Task: estimate the SevenNet-0 (machine-learned potential) result for VNbCN in P3m1.
Answer: ΔE_f -0.6 eV atom⁻¹

Q: What does DFT (PBEsol) give for Pd2GeSi in P21?
A: The ΔE_f is -0.4 eV atom⁻¹.

Task: estimate the DFT (PBE) result for zinc-blende cadmium oxide.
Answer: ΔE_f -1.0 eV atom⁻¹
Experiment gives CdO (fcc, Fm-3m) a formation enthalpy of -258.2 kJ/mol, or -1.338 eV/atom (298 K).

Q: What does DFT-LDA give for a sheet of ordered In0.75Ga0.25Se0.375S0.625 (remark: doubtful: it includes the strain energy of another functional's geometry)?
A: The ΔE_f is -0.5 eV atom⁻¹.

Task: estimate the DFT (PBE) result for SrPd2Ge2 in I4/mmm (remark: doubtful: it includes the strain energy of another functional's geometry).
Answer: ΔE_f -0.7 eV atom⁻¹

Q: What does PBE+D3(BJ) give for GeSi3C3Sn in Pmm2 (remark: doubtful: it includes the strain energy of another functional's geometry)?
A: The ΔE_f is 0.2 eV atom⁻¹.

Q: What does DFT (PBEsol) give for silver gallium telluride in I-42d?
A: The ΔE_f is -0.2 eV atom⁻¹.
As measured, it has a formation enthalpy of -119.6 kJ/mol (298 K, EMF).

Task: estimate the RPBE result for Pb5S4Se in C2/m (remark: doubtful: it includes the strain energy of another functional's geometry).
Answer: ΔE_f -0.5 eV atom⁻¹

Task: estimate the r2SCAN meta-GGA result for ZrTiNO in R3m.
Answer: ΔE_f -2.3 eV atom⁻¹

Task: estimate the optB88-vdW result for SnGeSeS in Pm.
Answer: ΔE_f -0.5 eV atom⁻¹

Task: estimate the MACE-MPA-0 (machine-learned potential) result for CaMgSnPBr3 in Pmmm.
Answer: ΔE_f -1.1 eV atom⁻¹

Task: estimate the DFT (PBE) result for Ta4NbVC4 in C2/m.
Answer: ΔE_f -0.6 eV atom⁻¹